Calculated properties

Q: What does PET-OMat-S (machine-learned potential) give for CoNiAgCu in Pmm2, no. 25?
A: The bulk modulus B_0 is 143 GPa.

Task: estimate the PET-MAD-S 1.6 (machine-learned potential) result for SnGeS4 in Pc, no. 7.
Answer: bulk modulus B_0 21 GPa

Q: What does DFT (r2SCAN) give for Nb2Ru in I4/mmm, no. 139?
A: The bulk modulus B_0 is 228 GPa.

Q: What does DFT (LDA) give for NbCu in P4/mmm, no. 123?
A: The bulk modulus B_0 is 194 GPa.

Task: estimate the DFT-PBEsol result for GaAlSb2 in Pmm2, no. 25.
Answer: bulk modulus B_0 53 GPa

Q: What does PET-OMat-S (machine-learned potential) give for AgCuMgSiTe4 in I-4?
A: The bulk modulus B_0 is 43 GPa.

Q: What does DFT-PBEsol give for CaNb2Ir2 in I4/mmm, no. 139?
A: The bulk modulus B_0 is 160 GPa.

Q: What does DFT-PBEsol give for MoPd3 in I4/mmm, no. 139?
A: The bulk modulus B_0 is 244 GPa.